{"compound": "ordered AlAs0.25Sb0.75", "space_group": "No. 156", "system": "neutral antimony on the arsenic site (Sb_{As}), supercell size: 72 atoms, reference: pure elements", "method": "rVV10", "remark": "doubtful: it includes the strain energy of another functional's geometry", "energy of formation [eV]": 0.58}
{"compound": "Al9Cu2Pt4", "space_group": "No. 2", "system": "neutral copper on the platinum site (Cu_{Pt}) (next to 8 Al, 1 Cu and 2 Pt), supercell size: 30 atoms, reference: pure elements", "method": "r2SCAN", "energy of formation [eV]": 2.19}